Simulation summary

Task: estimate the DFT (r2SCAN) result for tin monotelluride (SnTe) in P42/mmc (at the lattice parameters of PtTe).
Answer: mean carrier speed at the Fermi energy 7.621 10⁵ m/s, orientationally averaged unscreened plasma frequency 5.578 eV, in-plane Drude plasma frequency 5.381 eV, unscreened plasma frequency along c 5.952 eV, orientation-averaged ρλ product 13.82 10⁻¹⁶ Ω m² and in-plane ρ_0 × λ (⊥ c) 14.88 10⁻¹⁶ Ω m²

Q: What does DFT-LDA give for ordered Ba0.75Ca0.25 in P-6m2 (remark: doubtful)?
A: The mean carrier speed at the Fermi energy is 2.095 10⁵ m/s.

Task: estimate the MS2 result for EuGe2-type barium silicide (at p = 4 GPa).
Answer: mean carrier speed at the Fermi energy 5.858 10⁵ m/s

Q: What does DFT (PBEsol) give for CaLa3 in P-6m2 (remark: doubtful)?
A: The mean carrier speed at the Fermi energy is 1.963 10⁵ m/s.

Task: estimate the DFT (PBEsol) result for Au3Cu in Pm-3m.
Answer: mean carrier speed at the Fermi energy 8.201 10⁵ m/s, orientationally averaged unscreened plasma frequency 6.966 eV and orientation-averaged ρλ product 10.83 10⁻¹⁶ Ω m²

Task: estimate the DFT (r2SCAN) result for NiAg2In in I4/mmm (remark: doubtful).
Answer: mean carrier speed at the Fermi energy 8.673 10⁵ m/s

Q: What does PBEsol+SOC give for hcp Rh in P63/mmc (at 12 GPa) (remark: doubtful)?
A: The mean carrier speed at the Fermi energy is 3.976 10⁵ m/s.

Q: What does rMS-RPBEl give for TaNbMo2 in Fm-3m?
A: The mean carrier speed at the Fermi energy is 7.651 10⁵ m/s and the ΔE relative to P4/mmm is 0.71 meV/atom.

Q: What does DFT (r2SCAN) give for AuHfNb2 in P4/mmm (remark: doubtful)?
A: The mean carrier speed at the Fermi energy is 3.210 10⁵ m/s.

Q: What does hybrid DFT (HSE06) give for AsBaSb in P3m1 (remark: doubtful)?
A: The mean carrier speed at the Fermi energy is 6.016 10⁵ m/s.

Q: What does MS2 give for AlScZr2 in P4/mmm (remark: doubtful)?
A: The mean carrier speed at the Fermi energy is 2.381 10⁵ m/s.

Task: estimate the DFT (r2SCAN) result for CdCuZn2 in P4/mmm (remark: doubtful).
Answer: mean carrier speed at the Fermi energy 13.71 10⁵ m/s

Task: estimate the DFT (PBEsol) result for CsCl-type ScZn (remark: doubtful).
Answer: mean carrier speed at the Fermi energy 3.360 10⁵ m/s

Q: What does mBEEF give for ScLa2Y in I-4m2?
A: The mean carrier speed at the Fermi energy is 2.469 10⁵ m/s.

Task: estimate the DFT-LDA result for LuMg2Sr in P4/mmm (remark: doubtful).
Answer: mean carrier speed at the Fermi energy 2.641 10⁵ m/s

Task: estimate the DFT (PBEsol) result for Pt3Rh in Pmmm (remark: doubtful).
Answer: mean carrier speed at the Fermi energy 3.182 10⁵ m/s

Q: What does rMS-RPBEl give for PtAg3 in Pm-3m?
A: The mean carrier speed at the Fermi energy is 8.225 10⁵ m/s.

Q: What does DFT (r2SCAN) give for InLu2Zr in P4/mmm (at the lattice parameters of Sc2ZrIn) (remark: doubtful)?
A: The mean carrier speed at the Fermi energy is 3.746 10⁵ m/s.

Task: estimate the WC result for ordered PdGe0.5Si0.5 in P4mm (remark: doubtful).
Answer: mean carrier speed at the Fermi energy 7.059 10⁵ m/s

Q: What does DFT (r2SCAN) give for L12 Ni3Mn in Pm-3m (remark: doubtful)?
A: The mean carrier speed at the Fermi energy is 4.205 10⁵ m/s.

Task: estimate the LAK result for ordered W0.5Mo0.5Co in Cmmm (remark: doubtful).
Answer: mean carrier speed at the Fermi energy 5.031 10⁵ m/s

Q: What does LDA (VWN) give for Cu2In in R3m (at the lattice parameters of Ag2In) (remark: doubtful)?
A: The mean carrier speed at the Fermi energy is 9.103 10⁵ m/s.

Q: What does DFT-LDA give for As2BiSb in R3m (-0.5% [1-100] uniaxial strain) (remark: doubtful)?
A: The mean carrier speed at the Fermi energy is 5.429 10⁵ m/s.

Task: estimate the AM05 result for InZn2 in I4/mmm (remark: doubtful).
Answer: mean carrier speed at the Fermi energy 15.32 10⁵ m/s